First-principles data

We ran DFT-r2SCAN on AcZn₃K₂F₁₂ (R-3m) and found that its volume is 14.9 Å^3/atom.
We ran DFT-r2SCAN on Pt₅Pd₄Sc₄ (I4/m) and found that its DOS at EF is 0.37 per eV per atom.
When C₉H₈MgN₂O₆ (Cc) is calculated with r2SCAN+rVV10, the stiffness matrix element C11 is 49.2 GPa, the stiffness matrix element C12 is 34.9 GPa, the stiffness matrix element C13 is 19.2 GPa, the stiffness matrix element C22 is 75.5 GPa, the stiffness matrix element C23 is 4.9 GPa and the stiffness matrix element C33 is 24.6 GPa.
We ran DFT-r2SCAN on Ga₃La₂ (Cmcm) and found that its DOS at EF is 0.47 per eV per atom.
We ran DFT-r2SCAN on HfNpN₂Te (P2₁/m) and found that its density-of-states mass of conduction electrons is 9.8 m_0, its conduction band effective density of states Nc at room temperature is 7.6e+20 per cm³, its energy separation to the next conduction band of the same spin is 0.01 eV, its hole eff. mass is 0.70 m_0, its effective hole mass for density of states calculations is 1.6 m_0 and its valence band effective density of states Nv at room temperature is 5e+19 per cm³.
When CuPt₆Mg (Fm-3m) is calculated with DFT-r2SCAN, the volume is 14.8 Å^3/atom.
When Al₃MnZr₂ (R-3m) is calculated with DFT-r2SCAN, the Zr 4d PDOS at EF (states/eV/Zr atom) is 1.28, the Mn 3d PDOS at EF (states/eV/Mn atom) is 0.77 and the Al 3p PDOS at EF (states/eV/Al atom) is 0.19.
When CuMg₂Sr (Cmcm) is calculated with DFT-r2SCAN, the B0 is 33 GPa.